r²SCAN+rVV10 predicts that CdGe2O6Sn in R3, no. 146 (in the unit cell of MgSnGe2O6) has an average nearest-neighbor distance of 1.933 angstrom.

r2SCAN gives As3Ga4P in Pm, no. 6 (in the unit cell of Al4PAs3) an average nearest-neighbor distance of 2.414 angstrom and a mean bond length between the Ga site and its 4 nearest neighbours of 2.436 angstrom.